Calculated properties

At the r2SCAN on PBEsol geometries level, amorphous Ru45W30C25 (melt-quenched) (remark: some light atoms bonded to each other; a learned potential made the glass) shows a rough share of the projected density of states at the Fermi level (on Ru) of 67 %, a rough share of the projected density of states at the Fermi level (on W) of 30 % and a rough share of the projected density of states at the Fermi level (on C) of 3 %.
At the r2SCAN on PBEsol geometries level, randomly placed Al atoms on Si sites in NiSi (Pnma) (12.0 per 100 lattice sites, or 24% of the Si sites) (remark: a cell changed shape, which a film might not allow) shows a rough share of the projected density of states at the Fermi level (on Ni) of 84 %, a rough share of the projected density of states at the Fermi level (on Si) of 14 % and a rough share of the projected density of states at the Fermi level (on Al) of 3 %.
According to r2SCAN on PBEsol geometries, Zr randomly substituted for W in W (tungsten) (Im-3m) (6.0 per 100 lattice sites) has a rough share of the projected density of states at the Fermi level (on W) of 96 % and a rough share of the projected density of states at the Fermi level (on Zr) of 4 %.
At the r2SCAN on PBEsol geometries level, amorphous Ru50Nb50 (a-Ru50Nb50) (melt-quenched) (remark: a learned potential made the glass) shows a rough share of the projected density of states at the Fermi level (on Ru) of 55 % and a rough share of the projected density of states at the Fermi level (on Nb) of 46 %.
At the r2SCAN on PBEsol geometries level, randomly placed Ge atoms on Al sites in CuAl2 (I4/mcm) (2.9 per 100 lattice sites, or 4% of the Al sites) shows a rough share of the projected density of states at the Fermi level (on Cu) of 53 %, a rough share of the projected density of states at the Fermi level (on Al) of 43 % and a rough share of the projected density of states at the Fermi level (on Ge) of 4 %.
At the r2SCAN on PBEsol geometries level, Mg randomly substituted for Ti in TiSi2 (titanium disilicide) (Fddd) (2.9 per 100 lattice sites, or 9% of the Ti sites) shows a rough share of the projected density of states at the Fermi level (on Ti) of 78 %, a rough share of the projected density of states at the Fermi level (on Si) of 21 % and a rough share of the projected density of states at the Fermi level (on Mg) of 0.0 %.